1. disilicon dinitride oxide, primary knock-on nitrogen atom, sinoite structure, c < b < a, PKA bonded to 3 Si, 200-atom supercell, 0 K, recoil along [-0.36 -1 0.1], 69° from the direction to a bonded neighbor, impact parameter 0.2 Å with the O atom 4.1 Å ahead: r2SCAN molecular dynamics (remark: this method missed its lab check in oxides; from the kinematics of one head-on collision with a free atom) minimum H ion energy to give the threshold recoil (for any lasting damage) 65.5 eV, minimum He ion energy to give the threshold recoil (for any lasting damage) 23.7 eV, minimum B ion energy to give the threshold recoil (for any lasting damage) 16.7 eV, minimum F ion energy to give the threshold recoil (for any lasting damage) 16.8 eV, minimum Ar ion energy to give the threshold recoil (for any lasting damage) 21.3 eV, minimum As ion energy to give the threshold recoil (for any lasting damage) 30.9 eV
2. AlAs (space group F-43m), recoiling Al atom, bonded to 4 As, 144-atom cell at 0 K, kicked about 3° off [-1-1-1], 68° from pointing at a bonded neighbour, on a line that passes 2.1 Å from the As atom 4.2 Å ahead: r2SCAN molecular dynamics (remark: not checked against measurements; from the kinematics of one head-on collision with a free atom) minimum H ion energy to give the threshold recoil (for any lasting damage) 62.6 eV, minimum He ion energy to give the threshold recoil (for any lasting damage) 19.3 eV, minimum B ion energy to give the threshold recoil (for any lasting damage) 10.6 eV, minimum F ion energy to give the threshold recoil (for any lasting damage) 8.96 eV, minimum Ar ion energy to give the threshold recoil (for any lasting damage) 9.03 eV, minimum As ion energy to give the threshold recoil (for any lasting damage) 11.2 eV